First-principles data

the gas-phase dissociation In(allyl)Me⁻ → InMe⁻ + allyl
functional: ωB97M-V//ωB97X-D3(BJ)
remark: not checked against measurements; a structure keeps a stray imaginary mode
reaction energy for dissociation at 0 K: 2.02 eV

gas-phase dissociation SnMeF⁻ → SnF + CH3⁻
functional: ωB97M-V//ωB97X-D3(BJ)
remark: not checked against measurements
reaction energy for dissociation at 0 K: 3.25 eV

gas-phase dissociation ZnCl2(NCMe)⁺ → ZnCl2⁺ + MeCN, NCMe: acetonitrile
functional: ωB97M-V//ωB97X-D3(BJ)
remark: not checked against measurements
reaction energy for dissociation at 0 K: 2.76 eV

the gas-phase dissociation GaHMeCl⁻ → GaHMe⁻ + Cl
functional: ωB97M-V//ωB97X-D3(BJ)
remark: not checked against measurements
reaction energy for dissociation at 0 K: 4.14 eV